First-principles data

When a (100) slab of tricobalt tetrasulfide (Co$_{3}$S$_{4}$) (Fd-3m, cubic) (half a plane of Co termination above 2 S) is calculated with r2SCAN, the vacuum work function is 5.4 eV. We ran r2SCAN on Heusler HoPd₂Sn(111) (a half layer of Sn termination above Pd) and found that its vacuum work function is 4.5 eV. When a (110) slab of barium copper nitride BaCuN (C2/c, monoclinic) (BaCuN termination above Cu) is calculated with r2SCAN, the vacuum work function is 2.2 eV. We ran r2SCAN on the (0001) surface of Laves phase U2Fe3Ge (P63/mmc) (ending in U over Ge) and found that its vacuum work function is 3.1 eV. When a (100) slab of iron aluminum germanide Fe$_{6}$AlGe (P4/mmm, tetragonal) (Fe$_{2}$AlGe termination above 4 Fe) is calculated with r2SCAN, the vacuum work function is 4.6 eV. When a (001) slab of samarium bismuth oxide Sm$_{2}$BiO$_{2}$ (I4/mmm, tetragonal) (half a plane of Bi termination above Sm) is calculated with r2SCAN, the vacuum work function is 5.3 eV. We ran r2SCAN+rVV10 on a (0001) slab of lanthanum zinc nitride La$_{3}$ZnN (R-3c, rhombohedral) (N termination above La$_{3}$Zn) and found that its vacuum work function is 3.2 eV. We ran r2SCAN on the (0001) surface of Rh6Sn4B (P63/mmc) (ending in 2 Sn over 3 Rh) and found that its vacuum work function is 4.5 eV. We ran r2SCAN on a (10-10) slab of SrYPd$_{4}$In$_{2}$ intermetallic (P-6m2, hexagonal) (SrPd$_{2}$ termination above YPd$_{2}$) and found that its vacuum work function is 3.2 eV. When a (100) slab of calcium magnesium iridium germanide Ca$_{2}$MgIr$_{4}$Ge$_{3}$ (P-4m2, tetragonal) (CaIr$_{2}$Ge$_{2}$ termination above CaMgIr$_{2}$Ge) is calculated with r2SCAN, the vacuum work function is 4.1 eV. We ran r2SCAN on the (001) surface of DyIr2B2 (Fddd) (ending in 2 Ir over DyB2) and found that its vacuum work function is 4.4 eV. We ran r2SCAN on the titanium tin carbide MAX phase(0001) surface (Ti termination above C) and found that its vacuum work function is 4.6 eV. We ran r2SCAN on the (010) surface of TmCd3 (Cmcm) (ending in 2 Cd over Tm) and found that its vacuum work function is 4.0 eV. We ran r2SCAN on a (10-10) slab of Zr$_{6}$InSn intermetallic (P-6m2, hexagonal) (ZrIn termination above 2 Zr) and found that its vacuum work function is 3.9 eV. We ran r2SCAN on a (100) slab of Sc$_{2}$CuAu intermetallic (Fm-3m, cubic) (2 Sc termination above CuAu) and found that its vacuum work function is 3.6 eV. We ran r2SCAN on a (111) slab of strontium iridium oxide Sr$_{4}$Ir$_{6}$O$_{19}$ (I23, cubic) (O termination above SrO$_{3}$) and found that its vacuum work function is 4.8 eV.